First-principles data

Calculations on an O atom (bonded to 2 In and 1 Ga; to 3 In and 1 Ga without the defect; 1.61 Å from the defect) at interstitial H (charge -1; as a hydroxyl; nearest metals Ga at 2.6 Å, In at 2.6 Å, In at 2.6 Å, In at 2.7 Å and In at 3.2 Å) in amorphous ternary oxide containing indium and gallium in a mole ratio of 1 to 1 with r²SCAN (remark: such values missed their lab check; a learned potential made the glass; it may ionize in a larger cell; metals trap two of the electrons, and in HSE06 such forms are almost never as stable as charge +1) yield a ¹⁷O quadrupole coupling constant (C_Q) of 3.47 MHz and a quadrupolar asymmetry parameter η_Q of 0.46.